NiSeS (space group No. 166)
functional: OFR2
density of states within about 0.2 eV of the Fermi level: 0.455 states/eV per atom

yttrium hypocarbide (space group No. 164), (11-20) surface plane, d_slab = 8.9 Å
functional: r²SCAN+SOC
density of states within about 0.2 eV of the Fermi level: 0.727 states/eV per atom

AuIrTi (space group No. 12), (100) surface plane, d_slab = 4.4 Å
functional: PBEsol
remark: doubtful
density of states within about 0.2 eV of the Fermi level: 0.729 states/eV per atom

AgNiMg2 (space group No. 123), (110) surface plane, d_slab = 19.5 Å
functional: r2SCAN
density of states within about 0.2 eV of the Fermi level: 0.438 states/eV per atom

MoWGe4, thin film exposing the (110) face, ≈9-Å-thick layer
functional: HSE12
density of states within about 0.2 eV of the Fermi level: 0.341 states/eV per atom

CuV5 (space group No. 65), (010) surface plane, d_slab = 6.0 Å
functional: r²SCAN+rVV10
density of states within about 0.2 eV of the Fermi level: 1.827 states/eV per atom

NiCoRu (space group No. 12)
functional: LDA
density of states within about 0.2 eV of the Fermi level: 1.548 states/eV per atom
spin polarisation near the Fermi level: -5.93 %
largest spin moment on one atom: 1.140 μB

Ga6Au3Sr2 (space group No. 189), (10-10) surface plane, d_slab = 20.3 Å
functional: PBEsol
density of states within about 0.2 eV of the Fermi level: 0.413 states/eV per atom

Al4CoRh2Ir (space group No. 166), (10-10) surface plane, d_slab = 6.0 Å
functional: HSE06
density of states within about 0.2 eV of the Fermi level: 0.249 states/eV per atom
spin polarisation near the Fermi level: -2.15 %
largest spin moment on one atom: 1.820 μB

Ag4ScY (space group No. 123), (110) surface plane, d_slab = 10.1 Å
functional: PBEsol
density of states within about 0.2 eV of the Fermi level: 0.588 states/eV per atom

Co2SrSb2 (space group No. 139), (101) surface plane, d_slab = 12.0 Å
functional: r2SCAN
density of states within about 0.2 eV of the Fermi level: 0.484 states/eV per atom
spin polarisation near the Fermi level: -0.30 %
largest spin moment on one atom: 1.801 μB

Nb5Se4 (space group I4/m), (101) surface, 9.7 Å film
functional: PBEsol
density of states within about 0.2 eV of the Fermi level: 0.711 states/eV per atom

Ni2YMgSi2 (space group No. 164), (10-10) surface plane, d_slab = 13.9 Å
functional: vdW-DF-cx
density of states within about 0.2 eV of the Fermi level: 0.610 states/eV per atom

GaMo2C (space group No. 160)
functional: r2SCAN
density of states within about 0.2 eV of the Fermi level: 0.482 states/eV per atom
mean Fermi velocity: 4.825 10⁵ m/s

FeCo4 (space group I4/m), (110) surface, 13.2 Å film
functional: HSE06
density of states within about 0.2 eV of the Fermi level: 0.269 states/eV per atom
spin polarisation near the Fermi level: -9.09 %
largest spin moment on one atom: 3.268 μB

SnAg2La (space group No. 194), (11-20) surface plane, d_slab = 11.9 Å
functional: r2SCAN
density of states within about 0.2 eV of the Fermi level: 0.629 states/eV per atom

VMo2Se6 (space group No. 8)
functional: LDA
density of states within about 0.2 eV of the Fermi level: 0.435 states/eV per atom
spin polarisation near the Fermi level: -7.26 %
largest spin moment on one atom: 0.492 μB

AlCaSi (space group No. 109)
functional: LDA
density of states within about 0.2 eV of the Fermi level: 0.356 states/eV per atom

Cu2InSn (space group Pmmn), (001) surface, 14.2 Å film
functional: LDA
density of states within about 0.2 eV of the Fermi level: 0.384 states/eV per atom

ZnNi2Mn (space group No. 139), (100) surface plane, d_slab = 5.6 Å
functional: PBEsol
density of states within about 0.2 eV of the Fermi level: 0.603 states/eV per atom
spin polarisation near the Fermi level: -18.45 %
largest spin moment on one atom: 3.819 μB

Cu2MoTi3 (space group No. 123)
functional: r2SCAN
density of states within about 0.2 eV of the Fermi level: 1.149 states/eV per atom

Pt2TaMg, thin film exposing the (110) face, ≈12 Å thick, Mg → In substitution at the outermost Mg sites
functional: MS-PBEl
remark: doubtful
density of states within about 0.2 eV of the Fermi level: 0.468 states/eV per atom

Pd2BaGeAs (space group No. 139), (100) surface plane, d_slab = 8.8 Å
functional: PBEsol
density of states within about 0.2 eV of the Fermi level: 0.502 states/eV per atom

ScHfTi2Sb2 (space group I4mm), (100) surface, 9.9 Å film
functional: HSE06
density of states within about 0.2 eV of the Fermi level: 0.696 states/eV per atom